Computed values

crystal & space group & system & method & remark & closest gadolinium–arsenic distance, charge state +2 [Å] & off-center displacement of Gd (charge state +2) [Å] & closest gadolinium–arsenic distance, charge state 0 [Å] & off-center displacement of Gd (charge state 0) [Å] \\
\hline
zinc-blende GaAs & F-43m & Gd on Ga's site & HSE06 hybrid DFT & this charge state isn't settled & 2.79 & 1.06 & 2.67 & 1.16 \\